We ran r2SCAN on TlCuO (space group P4322) and found that its me* is 0.40 m₀.